ytterbium palladium gold silicide (YbPdAuSi2) (space group I-4m2, #119), recoil-free γ-ray resonance absorption by gold-197 by r2SCAN → quadrupole splitting ΔEQ of Au -0.08 mm/s, Vzz at the Au nucleus -0.74 ×10²¹ V/m², ηQ(Au) 0.00